Simulation summary

Formula	Space group	Functional	Hill shear modulus [GPa]	VRH Young's modulus [GPa]	Elastic constant C11 [GPa]	Elastic constant C12 [GPa]	Elastic constant C13 [GPa]	Elastic constant C33 [GPa]
rhombohedral RuCuAl4	R-3m, #166	PET-OMat-S (machine-learned potential)	30.94	84.50	144.9	82.23	81.88	163.3